## C38-type MnAlGe, ε = -3% along [001], all other strain components zero
PET-OMat-S (machine-learned potential) results
total energy per atom referenced to zero strain: 10.42 meV per atom
uniaxial stress (tension positive): -7.694 GPa

## Ga6TeS2Se3 in P321, -3.6% equibiaxial strain in (0001)
PBE+D3(BJ) results
remark: doubtful
total energy per atom referenced to zero strain: 24.91 meV per atom

## hafnium vanadium selenide (HfVSe4) in Pc, (001)-plane biaxial strain: +1.5%, cell clamped out of plane
SevenNet-l3i5 (machine-learned potential) results
total energy per atom referenced to zero strain: 4.491 meV per atom
average in-plane normal stress (+ tensile, − compressive): 2.099 GPa

## Cd2STe in P-4m2, +1.5% biaxial strain in the (110) plane, other dimensions held
PET-OMat-S (machine-learned potential) results
total energy per atom referenced to zero strain: 3.741 meV per atom
average in-plane normal stress (+ tensile, − compressive): 1.246 GPa